r2SCAN+rVV10 run on Si0.5Ge0.5(100)-(2×1), with one Cl on each dimer atom, surface Ge atom (bonded to Cl and 2 Si, and to O of the adsorbate; 2.1 Å below the adsorbate-free surface's top heavy atom) beside reacted RuO4 (split into O2Ru (on Ge and Si), O (on Ge and Si) and O (on Si)), coverage 0.82 per nm² (remark: one random arrangement of the alloy; other products may be lower) finished: bond length d(Ge-Cl) = 2.14 angstrom, smallest bonded Ge–Si distance = 2.36 angstrom, d_max(Ge–Si) = 2.37 angstrom, Ge–O(ads) bond length = 1.80 angstrom